Calculations on v_{Al}-v_{N} in AlN (charge +1, spin 1/2, about C1 symmetry, nucleus: Al with 4 N at 1.87 to 1.90 Å, 1.87 Å from the atom with the most spin) with DD-PBE0 on HSE06 geometries (remark: the isotropic part lacks core polarization) yield a ²⁷Al Fermi contact coupling A_iso of -28.1 MHz and a ²⁷Al anisotropic hyperfine constant b (A∥ = a + 2b) of 0.97 MHz.
Calculations on N_{O} in theta-Al₂O₃ (charge 0, spin 1/2, on the O site with 3 Al at a mean 1.79 Å, about Cs symmetry, nucleus: Al with 3 O at 1.75 to 1.79 Å and 1 N at 1.82 Å, 1.82 Å from the atom with the most spin, mean of 2 alike) with DD-PBE0 on HSE06 geometries (remark: the isotropic part lacks core polarization) yield a ²⁷Al Fermi contact coupling A_iso of -35.8 MHz and a ²⁷Al anisotropic hyperfine constant b (A∥ = a + 2b) of -0.83 MHz.